First-principles data

Crystal	Symmetry	Case	Method	Result
Y2Pt2Bi	P4/mbm	(100) surface plane, 7.9 Å film	PBEsol	work function 3.47 eV
CuWO3F2	P21/m	Ni substituting for Cu, 1 in 4	r²SCAN+rVV10	theoretical gap between filled and empty levels 0.955 eV